DFT results

| Compound | Case | Theory | Shortest nonbonded O···Al distance between adsorbate O and surface Al [Å] | Largest change in O-H bond length on adsorption [Å] |
|---|---|---|---|---|
| H₂O/fluorinated α-Al₂O₃(0001) (15.3 bridging F nm⁻²) | coverage 0.73 per nm², intact | r2SCAN+rVV10 | 3.20 | 0.001 |